Task: estimate the r2SCAN result for cesium platinum phosphide (CsPt2P2) (No. 12).
Answer: calculated band gap 0.00 eV

Task: estimate the r2SCAN result for Sm2Fe4Co13 intermetallic (No. 160) (remark: 4f levels left out).
Answer: calculated band gap 0.00 eV

Q: What does r2SCAN, from the optical spectrum give for ZrTiCo intermetallic (No. 74)?
A: The intraband plasma energy ħω_p is 3.21 eV.

Task: estimate the HSE06, on the structure from r2SCAN result for Ca2FeO3Cl (No. 129).
Answer: ε_inf 3.91

Task: estimate the HSE06 result for AgCuCdSiSe4 (No. 82).
Answer: calculated minimum direct band gap 1.37 eV

Q: What does HSE06 give for calcium cadmium arsenide (CaCd2As2) (No. 164)?
A: The calculated band gap is 0.97 eV.

Task: estimate the r2SCAN result for cobalt aluminum oxide (CoAl3O6) (No. 146).
Answer: formation energy -2.79 eV per atom

Q: What does r2SCAN give for Sc2PdIn8 (P4/mmm)?
A: The ratio of the two largest principal plasma energies (smaller/larger) is 1, the solar-weighted absorptance of a planar surface is 33 %, the T_vis (daylight, 10 nm thick film) is 17 %, the plasmonic FOM (−Re ε/Im ε) at 633 nm is 0.36, the spectral reflectance at 633 nm is 67 % and the reflectance contrast between polarisations at 633 nm is 2 points.

Q: What does r2SCAN give for niobium tin carbide (Nb4SnC2) (No. 63)?
A: The volume is 14.9 Å^3/atom.

Task: estimate the r2SCAN, from the Fermi surface result for scandium tin boride (Sc3SnB) (No. 221).
Answer: average plasma frequency 1.53 eV

Q: What does G₀W₀@r2SCAN (with r2SCAN's spin-orbit coupling added) give for RbMoSbO6 (No. 46)?
A: The calculated smallest direct gap from G0W0 with spin-orbit coupling is 4.45 eV and the calculated energy difference between the lowest direct and fundamental quasiparticle gaps (G₀W₀ including spin–orbit coupling) is 0.01 eV.

Task: estimate the r2SCAN result for double perovskite LiBa2ReO6 (No. 225).
Answer: mass density 6.99 g/cc, formation energy ΔEcp relative to the most competing phases -89 meV atom⁻¹ and atomisation energy per atom 5.62 eV per atom

Task: estimate the Meep, on r2SCAN result for B35 CoSn.
Answer: wire-grid polarisation extinction ratio for 365 nm light 33.7 dB and transmission of the wire grid at 365 nm 64 %

Q: What does r2SCAN+rVV10, with independent particles give for Mn2Pd5Sn intermetallic (No. 55)?
A: The imaginary refractive index k of the film at 193 nm is 1.72 and the thin-film refractive index (n) at λ = 193 nm is 1.28.

Q: What does r2SCAN give for Ta3SiN (Cmcm)?
A: The magnetization M is 0.00 μB per atom.

Q: What does Meep, on r2SCAN give for tantalum cobalt carbide (Ta4Co2C) (No. 227)?
A: The dense-line contrast of the mask is 93.8 % and the mask-induced best-focus difference between two pitches is 7.3 nm.

Task: estimate the r2SCAN+U result for Y3WO7 (Cmcm).
Answer: volume 13.1 Å^3/atom

Q: What does r2SCAN give for a (2 0 -1)-oriented surface of lithium zinc germanide (Li6ZnGe2) (No. 12)?
A: The workfunction is 2.78 eV.

Q: What does r2SCAN+rVV10 give for Ba7In3O2 (I4/mmm)?
A: The K0 is 31 GPa.

Q: What does r2SCAN give for manganese palladium germanide (MnPd3Ge2) (No. 26)?
A: The modulus of elasticity in shear is 42 GPa and the modulus of elasticity in tension is 114 GPa.

Q: What does r2SCAN give for silver magnesium gallium sulfide (AgMg2GaS4) (No. 121)?
A: The mass density is 3.34 g/cc, the formation energy ΔEcp relative to the most competing phases is 10 meV atom⁻¹ and the atomisation energy per atom is 3.75 eV per atom.

Task: estimate the r2SCAN+DMFT at 600 K with a fixed double counting, paramagnetic, from the conductivity under 0.5 eV result for CrB-type YCo.
Answer: DMFT plasma frequency from the optical conductivity below 0.5 eV 3.40 eV

Q: What does r2SCAN+rVV10 give for lanthanum yttrium tantalum oxide (LaY2TaO7) (No. 63)?
A: The mass density is 6.74 g/cc, the formation energy ΔEcp relative to the most competing phases is -30 meV atom⁻¹ and the atomisation energy per atom is 7.52 eV per atom.

Q: What does r2SCAN+U give for beta-VTeO4 (No. 14)?
A: The modulus of elasticity in shear is 30 GPa and the modulus of elasticity in tension is 71 GPa.